Computed values

Crystal & Space group & System & Theory & Strain energy Es [meV atom⁻¹] & Mean in-plane normal stress in the tension-positive convention [GPa] \\
\hline
Fe4Co3Ni & I4/mmm & -2.4% biaxial strain in the (100) plane & EAM (force field) & 15.05 & -9.321 \\